Simulation summary

the first transition state in the aqueous cleavage of the Zr-O bond of Zr(OSiH3)2(OH)-OSiH3 (a cluster model of a silicate of Zr) by F⁻ (3 further explicit waters, etchant at 1 mol/L, a path on which the metal first binds the new group; at this point: Zr-F forms) was studied in ωB97M-V/SMD//B3LYP-D4, where its Zr-O Wiberg bond order (bond to the leaving group) equals 0.78, its intrinsic atomic orbital charge on the central Zr equals 1.68 e, its intrinsic atomic orbital charge on the leaving O equals -0.94 e and its Zr-F Wiberg bond order (forming bond) equals 0.18. the first transition state for aqueous cleavage of the Zr-O bond in ZrF₃-OZr(OH)₃, a cluster model of ZrO₂, by H₂O₂ with its O-O bond intact (3 further explicit waters, etchant at 1 mol/L, a path on which the metal first binds the new group; at this point: Zr-O forms) was studied in ωB97M-V/SMD//B3LYP-D4, where its Zr-O Wiberg bond order (bond to the leaving group) equals 0.55 and its Zr-O Wiberg bond order (forming bond) equals 0.07.